Computed values

Crystal & Case & Method & Result \\
\hline
the second transition state in the aqueous oxidation of the Si-Si bond of SiF3-SiH2CH3 (a cluster model of carbon-doped silicon) by H2O2 & 3 further explicit waters, etchant at 1 mol/L, multistep oxidation; at this point: Si-O forms, Si-Si breaks, O-O breaks and H transfer & B3LYP-D4/C-PCM & interatomic distance r(Si-Si) for the bond to the departing group 2.427 angstrom; imag. freq. (abs. value) 347 cm^-1 \\
first transition state in the aqueous cleavage of the Si-Si bond of SiF-Si at a corner of a ten-atom cage cut from silicon and capped with H, as on a (111) face (a cluster model of silicon) by acid hydrolysis with H3O⁺ & 3 further explicit waters, etchant at 1 mol/L, associative path; at this point: Si-O forms and H transfer & B3LYP-D4/C-PCM & interatomic distance r(Si-Si) for the bond to the departing group 2.427 angstrom; imag. freq. (abs. value) 45 cm^-1; incipient Si–O bond length 1.926 angstrom; angle between the incoming and leaving groups at the reaction center 84 ° \\
the first transition state in the aqueous oxidation of the Si-Si bond of SiH3-SiH3 (a cluster model of silicon) by H2O2 & 2 further explicit waters, etchant at 1 mol/L, multistep oxidation; at this point: Si-O forms & B3LYP-D4/C-PCM & interatomic distance r(Si-Si) for the bond to the departing group 2.340 angstrom; imag. freq. (abs. value) 42 cm^-1 \\
second intermediate in the aqueous cleavage of the Si-Si bond of Si(OH)3-SiH2SiH3 (a cluster model of silicon) by water & 3 further explicit waters, in pure water, associative path; at this point: with the bond broken and a new group on the center & B3LYP-D4/C-PCM & interatomic distance r(Si-Si) for the bond to the departing group 4.416 angstrom \\
third transition state in the aqueous cleavage of the Si-Si bond of Si(SiH3)3-SiH3 (a cluster model of silicon) by water (helped by NH3) & 3 further explicit waters, etchant at 1 mol/L, associative path; at this point: H transfer & B3LYP-D4/C-PCM & interatomic distance r(Si-Si) for the bond to the departing group 4.083 angstrom; imag. freq. (abs. value) 515 cm^-1 \\
second intermediate in the aqueous cleavage of the Si-Si bond of Si(OH)3-Si(SiH3)3 (a cluster model of silicon) by HF & 3 further explicit waters, etchant at 1 mol/L, associative path; at this point: with the bond broken and a new group on the center & B3LYP-D4/C-PCM & interatomic distance r(Si-Si) for the bond to the departing group 4.202 angstrom; Si–F bond distance (new bond) 1.607 angstrom; entering group–reaction centre–leaving group bond angle 145 ° \\
the first intermediate in the aqueous cleavage of the Si-Si bond of SiH(SiH3)2-SiH3 (a cluster model of silicon) by OH⁻ & 1 further explicit water, etchant at 1 mol/L, associative path; at this point: adduct & B3LYP-D4/C-PCM & interatomic distance r(Si-Si) for the bond to the departing group 2.333 angstrom; Si–O bond distance (new bond) 1.781 angstrom; entering group–reaction centre–leaving group bond angle 103 ° \\
fourth transition state in the aqueous oxidation of the Si-Si bond of Si(SiH3)F2-SiH3 (a cluster model of silicon) by HO2⁻ & 1 further explicit water, etchant at 1 mol/L, multistep oxidation; at this point: 2 Si-O bonds form, Si-Si breaks, O-O breaks and H transfer & B3LYP-D4/C-PCM & interatomic distance r(Si-Si) for the bond to the departing group 2.465 angstrom; imag. freq. (abs. value) 389 cm^-1 \\
the third transition state in the aqueous oxidation of the Si-Si bond of Si(OH)F-Si on an edge of a ten-atom cage cut from silicon and capped with H, as on a (100) face (a cluster model of silicon) by peracetic acid with HF & 3 further explicit waters, etchant at 1 mol/L, its parts already together, multistep oxidation; at this point: Si-O forms, Si-Si breaks, O-O breaks and 4 H transfers & B3LYP-D4/C-PCM & interatomic distance r(Si-Si) for the bond to the departing group 2.453 angstrom; imag. freq. (abs. value) 449 cm^-1 \\
second transition state in the aqueous cleavage of the Si-Si bond of Si(OH)3-Si(SiH3)2GeH3 (a cluster model of SiGe) by OH⁻ & 3 further explicit waters, etchant at 1 mol/L, associative path; at this point: Si-Si breaks & B3LYP-D4/C-PCM & interatomic distance r(Si-Si) for the bond to the departing group 2.929 angstrom; imag. freq. (abs. value) 89 cm^-1 \\
second transition state in the aqueous oxidation of the Si-Si bond of SiH2(NH2)-SiH3 (a cluster model of silicon-rich nitride) by peracetic acid & 3 further explicit waters, etchant at 1 mol/L, multistep oxidation; at this point: 2 Si-O bonds form, Si-Si breaks and O-O breaks & B3LYP-D4/C-PCM & interatomic distance r(Si-Si) for the bond to the departing group 2.466 angstrom; imag. freq. (abs. value) 503 cm^-1; incipient Si–O bond length 2.901 angstrom; angle between the incoming and leaving groups at the reaction center 98 ° \\